We ran r2SCAN meta-GGA on ReAcK2N4 (#82) and found that its shortest Re–N bond length is 1.82 Å, its shortest Ac–N bond length is 2.45 Å and its shortest K–N bond length is 2.71 Å.

We ran r2SCAN+rVV10 on C16H13Cl2FN2OS (#2) and found that its shortest C–S bond length is 1.71 Å and its shortest C–Cl bond length is 1.72 Å.